Calculated properties

Calculations on V₂Si₄O₁₃ in C2 with r²SCANh yield a theoretical smallest direct gap of 3.91 eV, a ρ of 2.51 g/cm^3 and a ΔE vs. competing phases of 59 meV per atom.
Calculations on Cs2CuBi in Cmcm with HSE06 yield a theoretical smallest direct gap of 1.34 eV and a theoretical fundamental gap including spin–orbit effects of 1.15 eV.